Calculated properties

[PBEsol on HSE06 geometries] 4H-SiC (P63mc), interstitial Co, 4H polytype, charge +1, spin 1, about C3v symmetry, nucleus: C with 4 Si at 1.87 to 1.98 Å and 1 Co at 2.12 Å, 2.12 Å from the atom with the most spin, mean of 3 alike: isotropic ¹³C hyperfine coupling a = 11.6 MHz, axial ¹³C hyperfine coupling b (A∥ = a + 2b) = 2.78 MHz, net spin on the atom (in its Voronoi cell) = 0.029 electrons